Calculated properties

At the TM level, Cs2TaOBr5 (space group I4mm) shows a volume of 32.7 Å³ per atom. At the BEEF-vdW level, Nb2Pd3Pt3 (space group C222) shows a volume of 16.0 Å³ per atom. According to DFT-PBEsol, Au4Cu (space group I4/mmm) has a volume of 15.9 Å³ per atom. According to MACE-MPA-0 (machine-learned potential), Ag2CdSiS3Se (space group Cm) has a volume of 23.9 Å³ per atom. According to DFT-PBEsol, In2NP (space group P3m1) (-1.5% biaxial strain in the (0001) plane) has a volume of 19.7 Å³ per atom. According to AM05, SrCaRu2Ge2 (space group P4mm) has a volume of 21.6 Å³ per atom. At the DFT (r2SCAN) level, BaGa2Te4 (space group Cccm) shows a volume of 36.1 Å³ per atom. According to r2SCAN+SOC, Nb4B2SnTe (space group P-6m2) (under uniaxial strain of -2.4% in the [11-20] direction) has a volume of 16.5 Å³ per atom. According to DFT (r2SCAN), Hf2Sn (space group I4/mcm) has a volume of 22.1 Å³ per atom. At the LAK level, SrAgLaIn (space group P4mm) shows a volume of 32.5 Å³ per atom. According to PET-OMAD-S (machine-learned potential), KLiS (space group P4/nmm) has a volume of 21.0 Å³ per atom. At the PET-MAD-S 1.6 (machine-learned potential) level, CaLu2SbN (space group P4/mmm) shows a volume of 21.2 Å³ per atom.